Simulation summary

In-Ga-O in the amorphous phase (In:Ga at. ratio 2:1), O atom (bonded to 2 In and 1 Ga; 3.45 Å from the defect) at an O vacancy (charge +2; the missing O was bonded to 3 In; nearest metals In at 1.8 Å, In at 2.1 Å, In at 2.5 Å, In at 3.3 Å and Ga at 3.3 Å) / r2SCAN meta-GGA (remark: not checked against measurements; a learned potential made the glass; includes a lasting rearrangement of the glass; without the cell's charged background, about 0.2 eV higher per unit of positive charge; with the core hole its sign may differ) / initial-state ΔBE(O 1s) vs. the O mean in the defect-free film: -0.38 eV / initial-state O 1s core-level shift (CLS) from the same atom's binding energy in the pristine structure: -0.10 eV
In-Zn-O in the amorphous phase (In:Zn at. ratio 1:2), O atom (neighbours Zn at 2.07 Å (which has 4 O), Zn at 2.12 Å (4 O), In at 2.16 Å (5 O), In at 2.20 Å (5 O); 3.0 Å from the defect) at an O vacancy holding one H (charge +1; as H on metal; the missing O was bonded to 1 In and 3 Zn; nearest metals Zn at 1.9 Å, Zn at 2.0 Å, In at 2.3 Å, Zn at 2.6 Å and Zn at 3.4 Å) / r2SCAN meta-GGA (remark: not checked against measurements; a learned potential made the glass; without the cell's charged background, about 0.2 eV higher per unit of positive charge; with the core hole its sign may differ) / initial-state ΔBE(O 1s) vs. the O mean in the defect-free film: -0.13 eV / initial-state O 1s core-level shift (CLS) from the same atom's binding energy in the pristine structure: 0.36 eV
Ga-Zn-O in the amorphous phase (Ga:Zn at. ratio 1:2), O atom (bonded to 1 Ga and 3 Zn; 2.85 Å from the defect) at interstitial H (charge +1; as a hydroxyl; nearest metals Ga at 2.2 Å, Ga at 2.4 Å, Zn at 2.5 Å, Zn at 2.7 Å and Zn at 2.9 Å) / r2SCAN meta-GGA (remark: not checked against measurements; a learned potential made the glass; without the cell's charged background, about 0.2 eV higher per unit of positive charge; with the core hole its sign may differ) / initial-state ΔBE(O 1s) vs. the O mean in the defect-free film: 0.64 eV / initial-state O 1s core-level shift (CLS) from the same atom's binding energy in the pristine structure: 0.20 eV
In-Ga-O in the amorphous phase (In:Ga at. ratio 1:2), O atom (bonded to 3 Ga; 2.85 Å from the defect) at an O vacancy holding one H (charge -1; as H on metal; the missing O was bonded to 2 In and 1 Ga; nearest metals In at 1.9 Å, In at 1.9 Å, Ga at 1.9 Å, In at 3.3 Å and Ga at 3.5 Å) / r2SCAN meta-GGA (remark: not checked against measurements; a learned potential made the glass; metals trap two of the electrons, and in HSE06 such forms are almost never as stable as charge +1; without the cell's charged background, about 0.2 eV higher per unit of positive charge; with the core hole its sign may differ) / initial-state ΔBE(O 1s) vs. the O mean in the defect-free film: -0.04 eV / initial-state O 1s core-level shift (CLS) from the same atom's binding energy in the pristine structure: 0.12 eV
Ga-Zn-O in the amorphous phase (Ga:Zn at. ratio 1:1), O atom (neighbours Ga at 1.84 Å (which has 4 O), Zn at 1.90 Å (4 O), Zn at 1.92 Å (5 O)), defect-free, quenched sample 4 / r2SCAN meta-GGA (remark: not checked against measurements; a learned potential made the glass) / initial-state ΔBE(O 1s) vs. the O mean in the defect-free film: -0.08 eV
amorphous In-Ga-Zn oxide (In:Ga:Zn = 1:3:2), O atom (bonded to 2 Ga and 2 Zn; 3.50 Å from the defect) at interstitial H (charge +1; as a hydroxyl; nearest metals Zn at 2.2 Å, Zn at 2.4 Å, In at 2.6 Å, Zn at 2.6 Å and Ga at 2.9 Å) / r2SCAN meta-GGA (remark: not checked against measurements; a learned potential made the glass; without the cell's charged background, about 0.2 eV higher per unit of positive charge; with the core hole its sign may differ) / initial-state ΔBE(O 1s) vs. the O mean in the defect-free film: 0.22 eV / initial-state O 1s core-level shift (CLS) from the same atom's binding energy in the pristine structure: 0.21 eV
amorphous In-Zn oxide (In:Zn = 1:5), O atom (bonded to 2 In and 2 Zn; 3.21 Å from the defect) at an O vacancy (charge +2; the missing O was bonded to 2 In and 2 Zn; nearest metals In at 2.2 Å, Zn at 2.2 Å, In at 2.4 Å, Zn at 2.5 Å and Zn at 3.2 Å) / r2SCAN meta-GGA (remark: not checked against measurements; a learned potential made the glass; the structure isn't a minimum in HSE06; without the cell's charged background, about 0.2 eV higher per unit of positive charge; with the core hole its sign may differ) / initial-state ΔBE(O 1s) vs. the O mean in the defect-free film: 0.39 eV / initial-state O 1s core-level shift (CLS) from the same atom's binding energy in the pristine structure: 0.17 eV
amorphous 1:2:1 indium-gallium-zinc oxide, O atom (bonded to 2 Ga and 1 Zn; 3.48 Å from the defect) at an O vacancy holding two H (charge 0; as two H on metals; the missing O was bonded to 2 In, 1 Ga and 1 Zn; nearest metals Zn at 2.1 Å, In at 2.2 Å, Ga at 2.3 Å, In at 2.4 Å and In at 3.3 Å) / r2SCAN meta-GGA (remark: not checked against measurements; a learned potential made the glass; with the core hole its sign may differ) / initial-state ΔBE(O 1s) vs. the O mean in the defect-free film: -0.36 eV / initial-state O 1s core-level shift (CLS) from the same atom's binding energy in the pristine structure: -0.20 eV